ZrMoN2(010) slab (Pnma, #62), film thickness 6.1 Å by DFT-PBEsol => calculated band gap 0.00 eV
Cu2InGaTe4 (I-42m), Ge substituting for Ga, 1 in 4 by DFT-r2SCAN => ΔE_sub 1.40 eV
Zr3IrNi2Zn3 (P-62m), Co substituting for Ni, 1 in 6 by optB88-vdW => mean density of states in a window of roughly ±0.4 eV centred on EF 0.741 states/eV per atom
Hf8PtAu15Al8 (F-43m, #216) by DFT (LDA) (remark: doubtful) => mean density of states in a window of roughly ±0.4 eV centred on EF 0.273 states/eV per atom
Rb3K2CuAsP (R3m, #160) by DFT-r2SCAN => formation enthalpy -0.41 eV per atom
MoAl2 (Cmcm, #63) by PET-MAD-S 1.6 (machine-learned potential) => bulk modulus 146 GPa
TaMnRuGa (F-43m, #216) by PET-OMat-S (machine-learned potential) => isotropic shear modulus μ (Hill approximation) 89.37 GPa, E_Hill 235.7 GPa, elastic constant C11 302.6 GPa, elastic constant C12 173.8 GPa, elastic constant C44 111.3 GPa, VRH Poisson's ratio 0.319
Ce2CuPtIn (Pmc21, #26) by PET-OMat-S (machine-learned potential) => vt (polycrystal) 1.814 km s⁻¹, θD from the mean sound velocity 212.6 K
KAg3ZrSe2S2 (Cmm2, #35) by DFT-PBEsol => mean atomic volume 26.6 Å³ per atom
HgZn5Te6 (R3, #146), neutral Te vacancy (V_Te) (site 1 of 4), supercell size: 24 atoms by DFT-HSE06 => calculated largest gap near EF 1.971 eV, calculated HOMO-LUMO gap 1.971 eV
Ca2PN3(001) slab (Cmce, #64), film thickness 5.6 Å by DFT (LDA) (remark: doubtful: it includes the strain energy of another functional's geometry) => surface energy σ 1.39 J/m2
η-Mn3N2 by DFT-HSE06 (remark: not the ground state) => net spin moment 2.34 μB per atom
AgZnGa(11-20) slab (P3m1, #156), film thickness 5.8 Å by DFT-r2SCAN (remark: doubtful) => mean density of states in a window of roughly ±0.2 eV centred on EF 0.350 states/eV per atom
Ba2AuO2Br(11-20) slab (R-3m, #166), film thickness 8.6 Å by r2SCAN+D4 => calculated minimum direct band gap 2.468 eV
La2Ir3PdAl4 (P-4m2, #115), neutral Al on the Pd site (Al_Pd), supercell size: 40 atoms by DFT-HSE06 => mean density of states in a window of roughly ±0.4 eV centred on EF 0.508 states/eV per atom
Cs3K2RbS6 (Imm2, #44) by DFT-r2SCAN => isotropic shear modulus μ (Hill approximation) 3.94 GPa, E_Hill 10.79 GPa, E_mix (ref. CsRbS2 and CsKS2, both Imm2) -0.164 meV per atom, VRH Poisson's ratio 0.368, aggregate compressional wave velocity VP 2.672 km s⁻¹, vt (polycrystal) 1.219 km s⁻¹
CrNi4(001) slab (I4/m, #87), film thickness 3.4 Å by DFT-PBEsol => surface energy σ 2.79 J/m2
CuHg2GaS4 (I-4), Al substituting for Hg (site 1 of 2), 1 in 8 by DFT (LDA) => calculated HOMO-LUMO gap 0.000 eV
MgScRh4 (F-43m, #216), neutral Sc vacancy (V_Sc), 24-atom supercell, referenced to the pure elements by PET-MAD-S 1.6 (machine-learned potential) => defect formation enthalpy ΔHf 4.59 eV
FrCuO(100) slab (Cmcm, #63), film thickness 9.1 Å by DFT-HSE06 => calculated minimum direct band gap 1.530 eV
L12 PdCu3, substitutional Nb impurity at the Cu site (Nb_Cu), 1/24 substitution by r2SCAN+D3(BJ)-ATM => mean density of states in a window of roughly ±0.4 eV centred on EF 0.304 states/eV per atom
Cu2InSe2S(010) slab (Cc, #9), film thickness 17.6 Å by DFT-HSE06 => mean density of states in a window of roughly ±0.2 eV centred on EF 0.419 states/eV per atom
Zr6NiGa2 (P-62m, #189), neutral Zr vacancy (V_Zr) (14-fold site), supercell size: 27 atoms by DFT-r2SCAN => maximum displacement of a host atom from its unrelaxed position 0.164 Å
ordered BeHgS0.5Te1.5 (Pmm2, #25), substitutional Ga impurity at the Be site (Ga_Be) (next to 4 Te), 1/8 substitution by DFT-HSE06 => calculated largest gap near EF 0.623 eV, calculated HOMO-LUMO gap 0.000 eV
SnGe (P21), (100) surface, 12.6 Å film, hydrogen-capped by DFT (LDA) => VBM depth below vacuum 4.73 eV
ordered PdIn0.75Al0.25(110) slab (P4/mmm, #123), film thickness 11.1 Å by r2SCAN+SOC (remark: doubtful: it includes the strain energy of another functional's geometry) => surface energy σ 0.96 J/m2
La2Ru3Ni (R-3m, #166), neutral Ru on the La site (Ru_La), supercell size: 24 atoms by OFR2 => mean density of states in a window of roughly ±0.4 eV centred on EF 1.111 states/eV per atom
Ba2GaSnAs (P-1, #2), neutral Sn vacancy (V_Sn), supercell size: 30 atoms by DFT-HSE06 => calculated HOMO-LUMO gap 0.000 eV
FeNi2GeO6 (R3, #146), neutral Ge vacancy (V_Ge), supercell size: 40 atoms by DFT-HSE06 => mean density of states in a window of roughly ±0.4 eV centred on EF 0.038 states/eV per atom, spin polarisation near the Fermi level 99.89 %, total spin magnetic moment of the cell 28 μ_B, largest on-site spin moment 4.145 μ_B
CsMnInCl6(11-20) slab (P312, #149), film thickness 9.8 Å by DFT-HSE06 => VBM depth below vacuum 7.39 eV
Hf2TiRu2NiGa2Al (Pm) by DFT-PBEsol => formation enthalpy -0.61 eV per atom
La3Y5S8 (R-3m, #166), neutral S vacancy (V_S) (next to 2 La and 4 Y), supercell size: 32 atoms by DFT-r2SCAN => average outward breathing displacement of the defect's nearest neighbours 0.030 Å, maximum displacement of a host atom from its unrelaxed position 0.103 Å